Computed values

compound  case  theory  remark  result
Si(100)-(2×1):H with one H on each dimer atom  etch step (*O)2(*SiH)SiH + H(g) → (*O)2SiH2 + *SiH• (H• breaking the Si-Si dimer bond; O inserted in two of its back bonds), periodic surface cell, 1.18 nm² in area  r²SCAN+rVV10  not checked against measurements  energy of the product relative to the separated reactants -1.52 eV
amorphous MoO3 with 4.1 × 10¹⁴ OH/cm² (model of Mo native oxide)  reaction O-H* + Ru(acac)3 → O-Ru(acac)2* + Hacac (Ru(acac)3 = tris(acetylacetonato)ruthenium), 1.46 nm² of surface per supercell  r²SCAN+rVV10  not checked against measurements; one patch of a glass that a learned potential made  ΔEr for non-interacting reactants going to non-interacting products -1.08 eV
dissociation step C2_ads → 2 C_ads on Ir(211)  -  rev-vdW-DF2  not checked against measurements  reaction energy relative to isolated adsorbed species, without coadsorbate interactions 0.08 eV
elementary step Al(N(CH3)2)F2* → N(CH3)2* + AlF2* on Al3Ti(110) with Al termination  -  RPBE//rev-vdW-DF2  this method puts whole depositions too far uphill  reaction energy relative to isolated adsorbed species, without coadsorbate interactions 0.35 eV
reaction Ta((CH3)3CN)* → TaN* + CH3C(CH3)CH3* on N-terminated ε-TaN(10-11)  -  optB88-vdW//rev-vdW-DF2  this method puts whole depositions too far uphill  reaction energy relative to isolated adsorbed species, without coadsorbate interactions -0.74 eV
loss of one F atom from adsorbed SiF2 to the Ni/Si-terminated NiSi(111) surface, leaving SiF* and F*  -  optB88-vdW//rev-vdW-DF2  not checked against measurements  reaction energy relative to isolated adsorbed species, without coadsorbate interactions -0.53 eV
amorphous HfAl2O5  reaction Al-O + H2O → Al-OH + H-O of one molecule with one Al-O bond, at one 1.75 Å bond picked as typical, with the attacked Al bonded to 4 O, and the leaving O to 1 Al and 2 Hf at angles of 96° and 126° to the bond  rev-vdW-DF2 on r²SCAN+rVV10 geometries  the same calculation in r2SCAN+rVV10 missed its lab check on reaction energies; a learned potential made the glass; other bonds change too; the search is unsure in glasses with a metal; the attacked bond doesn't fully break; includes a lasting rearrangement of the glass  net reaction energy E_rxn (reference: molecule in vacuum and empty glass matrix, negative values favorable) 0.44 eV
loss of one H atom from adsorbed CH2CHCCH to the Co/Si-terminated CoSi2(110) surface, leaving CHCHCCH* and H*  -  r²SCAN+rVV10//rev-vdW-DF2  not checked against measurements  reaction energy relative to isolated adsorbed species, without coadsorbate interactions -0.31 eV
the reaction HCOOH* → HCOO* + H* on Ru(0001)  -  optB88-vdW//rev-vdW-DF2  not checked against measurements  reaction energy relative to isolated adsorbed species, without coadsorbate interactions -1.06 eV
elementary step CHNCH* → HCN* + CH* on CoAl(110) with mixed Al/Co termination  -  r²SCAN+rVV10//rev-vdW-DF2  not checked against measurements; the slab's lower magnetic state isn't used  reaction energy relative to isolated adsorbed species, without coadsorbate interactions -1.57 eV
loss of one H atom from adsorbed CH3CH to the Mo(321) surface, leaving CH2CH* and H*  -  rev-vdW-DF2  not checked against measurements  reaction energy relative to isolated adsorbed species, without coadsorbate interactions -0.84 eV
clean Rh(111)  reaction InMe3 → InMe2* + Me* (dissociative adsorption), slab model with a 0.99 nm² lateral cell  RPBE//r²SCAN+rVV10  not checked against measurements; its electronic state is in doubt; r2SCAN+rVV10's magnetism here may be an artefact  E(product) − E(separated reactants) -0.85 eV
dissociation of adsorbed SiFI into SiF* and I* on Si-terminated TaSi2(10-12)  -  RPBE//rev-vdW-DF2  not checked against measurements; the surface itself rearranges  reaction energy relative to isolated adsorbed species, without coadsorbate interactions -0.66 eV
α-quartz SiO2(0001) with 9.7 geminal silanols per nm²  etch step (*O)SiF3 + HCl(g) + H2O(g) → *OH + H2O(g) + SiClF3(g) (HCl breaking the last Si-O back bond, with H2O as the proton's relay; once the site has reacted with 1 HF), 1.44 nm² cell  rev-vdW-DF2//r²SCAN+rVV10  not checked against measurements  ΣE(isolated products) − ΣE(isolated reactants) 0.58 eV; energy of reaction for the most favourable site examined, with reactants and products at infinite separation 0.16 eV; energy change on forming the adsorbed products from the separated reactants -0.70 eV
clean Cu(111)  reaction MoCp2H2 → C10H11Mo* + H* (by C-H scission; MoCp2H2 = bis(cyclopentadienyl)dihydridomolybdenum), 0.88 nm² of surface per supercell  r²SCAN+rVV10  not checked against measurements  reaction energy from the separated reactants to the adsorbed products -1.73 eV
clean W(110)  reaction [I]* + Hf(NMe2)4 → NMe2* + [I]Hf(NMe2)3 (Hf(NMe2)4 = tetrakis(dimethylamido)hafnium) at a full inhibitor layer of iodoethane (bound by EtI → C2H4* + I* + ½ H2; 2.7 per nm²), 1.48 nm² of surface per supercell  r²SCAN+rVV10  not checked against measurements; the separated products may be too high  ΔEr for non-interacting reactants going to non-interacting products 0.66 eV